aqueous cleavage of the Si-O bond of Si(CH3)2(OSi(CH3)3)-OSi(CH3)3 by acid hydrolysis with H3O⁺, 3 additional explicit waters, etchant concentration 1 mol/L, associative mechanism, alternative to the lowest-energy path located | r2SCAN-D4/SMD//B3LYP-D4 (remark: this method missed its lab check; probably too high, as the hydronium must stay beside the bond) | Gibbs free energy barrier at 25 °C (largest rise from the reactants or any preceding minimum): 99.3 kJ mol⁻¹
Sn–O scission by 2 HF(aq) in the Sn(OH)₃-OSn(OH)₃ cluster representing SnO₂, explicit solvation by 3 further H2O, 1 mol/L etchant with its constituents already together, a pathway other than the lowest identified, initiated by coordination of the new group to the metal | ωB97M-V/C-PCM//B3LYP-D4 (remark: this method missed its lab check; the metal has fewer neighbors than in many solids, so may react far more easily than its film; the metal may hold too few waters; ωB97M-V's barriers on metals are below measured ones; forms with a further bridge, which can be much lower, were left out) | Gibbs free energy barrier at 25 °C (largest rise from the reactants or any preceding minimum): 76.6 kJ mol⁻¹
H₂PO₄⁻ attack on a Si(OSiH₃)₃-OH cluster representing SiO₂ with Si–O bond rupture in aqueous medium, explicit solvation by 3 further H2O, 1 mol dm⁻³ etchant, by an associative mechanism | r2SCAN-D4/SMD//B3LYP-D4 (remark: this method missed its lab check) | Gibbs free energy barrier at 25 °C (largest rise from the reactants or any preceding minimum): 46.6 kJ mol⁻¹ | log10 of the reaction rate per bond in 1/s from the Eyring equation at 25 °C with 1 M etchant: 4.6
the aqueous cleavage of the Si-O bond of Si(NH2)2(OH)-OSiH3 (a cluster model of silicon oxynitride) by OH⁻, 3 further explicit waters, etchant at 1 mol/L, associative path | PBE0-D3(BJ)/SMD//B3LYP-D4 (remark: this method missed its lab check) | Gibbs free energy barrier at 25 °C (largest rise from the reactants or any preceding minimum): 61.4 kJ mol⁻¹ | log10 of the reaction rate per bond in 1/s from the Eyring equation at 25 °C with 1 M etchant: 2.0
HF₂⁻ attack on a SiH₂F-GeH₃ cluster representing SiGe with Si–Ge bond rupture in aqueous medium, explicit solvation by 3 further H2O, 1 mol dm⁻³ etchant, by an associative mechanism | PBE0-D3(BJ)/SMD//B3LYP-D4 (remark: this method missed its lab check; ωB97M-V's barriers for Ge and SiGe are far above those from measured etch rates) | Gibbs free energy barrier at 25 °C (largest rise from the reactants or any preceding minimum): 51.6 kJ mol⁻¹ | log10 of the reaction rate per bond in 1/s from the Eyring equation at 25 °C with 1 M etchant: 3.8
aqueous reaction of HF₂⁻ and NH₄⁺ with SiF₃-N(SiH₃)₂ (a model cluster for Si3N4) that breaks the Si–N bond, 3 extra explicit H2O, [preassociated etchant] = 1 M, associative alternative to the lowest-energy path found | PBE0-D3(BJ)/SMD//B3LYP-D4 (remark: this method missed its lab check; rough, as a constrained structure stands in for a saddle; ωB97M-V's Si-N barriers are far below those from measured etch rates) | Gibbs free energy barrier at 25 °C (largest rise from the reactants or any preceding minimum): 40.7 kJ mol⁻¹
rupture of the silicon–silicon bond in a Si(OH)₃-SiH₃ cluster representing silicon by HO₂⁻ in aqueous medium without loss of the oxygen–oxygen bond, explicit solvation by 3 further H2O, 1 mol dm⁻³ etchant, by an associative mechanism | ωB97M-V/C-PCM//B3LYP-D4 (remark: this method missed its lab check) | Gibbs free energy barrier at 25 °C (largest rise from the reactants or any preceding minimum): 35.9 kJ mol⁻¹ | log10 of the reaction rate per bond in 1/s from the Eyring equation at 25 °C with 1 M etchant: 6.5
OH⁻-induced splitting of the Hf–O bond in a water-solvated hafnium silicate cluster (Hf(OH)₃-OSi(OH)₃), 3 additional explicit water molecules, 1 M etchant, hydrolysis | PBE0-D3(BJ)/SMD//B3LYP-D4 (remark: this method missed its lab check; the metal has fewer neighbors than in many solids, so may react far more easily than its film; the metal may hold too few waters; ωB97M-V's barriers on metals are below measured ones; forms with a further bridge, which can be much lower, were left out) | Gibbs free energy barrier at 25 °C (largest rise from the reactants or any preceding minimum): 45.3 kJ mol⁻¹ | log10 of the reaction rate per bond in 1/s from the Eyring equation at 25 °C with 1 M etchant: 4.9
Si–O bond cleavage at SiF₂-O in the SiF₂O(SiH₂O)₂ ring (a cluster model of strained SiO₂) by HF in aqueous solution, explicit solvation by 3 further H2O, 1 mol dm⁻³ etchant, by an associative mechanism | LC-ωPBE-D3(BJ)/SMD//B3LYP-D4 (remark: this method missed its lab check) | Gibbs free energy barrier at 25 °C (largest rise from the reactants or any preceding minimum): 42.8 kJ mol⁻¹ | log10 of the reaction rate per bond in 1/s from the Eyring equation at 25 °C with 1 M etchant: 5.3
HF₂⁻ attack on a Si(OSiH₃)₂(OH)-OH cluster representing SiO₂ with Si–O bond rupture in aqueous medium, explicit solvation by 3 further H2O, 1 mol dm⁻³ etchant, by an associative mechanism | r2SCAN-D4/SMD//B3LYP-D4 (remark: this method missed its lab check) | Gibbs free energy barrier at 25 °C (largest rise from the reactants or any preceding minimum): 44.8 kJ mol⁻¹ | log10 of the reaction rate per bond in 1/s from the Eyring equation at 25 °C with 1 M etchant: 4.9
splitting of the silicon–hydrogen bond of Si(SiH₃)(OH)₂–H (a cluster mimicking silicon) by HF dissolved in water, explicit solvation by 3 further H2O, 1 mol dm⁻³ etchant, by an associative mechanism | PBE0-D3(BJ)/SMD//B3LYP-D4 (remark: this method missed its lab check) | Gibbs free energy barrier at 25 °C (largest rise from the reactants or any preceding minimum): 55.8 kJ mol⁻¹ | log10 of the reaction rate per bond in 1/s from the Eyring equation at 25 °C with 1 M etchant: 3.0
aqueous Si-N bond scission in Si(OH)₃-NH₂ (a cluster representing silicon nitride) by H₃PO₄ in the presence of H₃O⁺, 1 M pre-complexed etchant, +3 explicit H2O, associative route | ωB97M-V/C-PCM//B3LYP-D4 (remark: this method missed its lab check; ωB97M-V's Si-N barriers are far below those from measured etch rates) | Gibbs free energy barrier at 25 °C (largest rise from the reactants or any preceding minimum): 17.6 kJ mol⁻¹ | log₁₀(k_TST/s⁻¹) per bond (25 °C, [preassociated etchant] = 1 M): 9.7
cleavage of the Si–C bond in Si(OH)F₂-CH₃, a molecular model of low-k organosilicate glass, by the HF₂⁻ ion in water, explicit solvation by 3 further H2O, 1 mol dm⁻³ etchant, by an associative mechanism | r2SCAN-D4/SMD//B3LYP-D4 (remark: this method missed its lab check; B3LYP-D4 and ωB97M-V disagree, so the saddle may be misplaced) | Gibbs free energy barrier at 25 °C (largest rise from the reactants or any preceding minimum): 108.0 kJ mol⁻¹ | log10 of the reaction rate per bond in 1/s from the Eyring equation at 25 °C with 1 M etchant: -6.1
Si(GeH₃)(OH)₂-GeH₃ + H₂SO₅ reaction in water (Si–Ge bond oxidation, cluster model of SiGe), 3 additional explicit water molecules, 1 M preassociated etchant, single-step oxidation | r2SCAN-D4/SMD//B3LYP-D4 (remark: this method missed its lab check; a structure keeps a stray imaginary mode; ωB97M-V's barriers for Ge and SiGe are far above those from measured etch rates) | Gibbs free energy barrier at 25 °C (largest rise from the reactants or any preceding minimum): 48.2 kJ mol⁻¹ | log₁₀(k_TST/s⁻¹) per bond (25 °C, [preassociated etchant] = 1 M): 4.3
acidic hydrolysis of SiH₃-Br with H₃O⁺ in aqueous solution (Si–Br bond scission), explicit solvation by 3 further H2O, 1 mol dm⁻³ etchant, by an associative mechanism | ωB97M-V/SMD//B3LYP-D4 (remark: this method missed its lab check; rough, as its top isn't a saddle; probably too high, as the hydronium must stay beside the bond) | Gibbs free energy barrier at 25 °C (largest rise from the reactants or any preceding minimum): 54.4 kJ mol⁻¹ | log10 of the reaction rate per bond in 1/s from the Eyring equation at 25 °C with 1 M etchant: 3.3 | log k2 (Eyring, per bond, k2 in M⁻¹ s⁻¹, 25 °C, infinite dilution): 3.3
SiO₂ etching by aqueous OH⁻ plus N(CH₃)₄⁺ (cluster SiF₃-OSiH₃, Si-O bond broken), 3 extra explicit H2O, [preassociated etchant] = 1 M, associative alternative to the lowest-energy path found | LC-ωPBE-D3(BJ)/SMD//B3LYP-D4 (remark: this method missed its lab check; rough, as a constrained structure stands in for a saddle) | Gibbs free energy barrier at 25 °C (largest rise from the reactants or any preceding minimum): 81.6 kJ mol⁻¹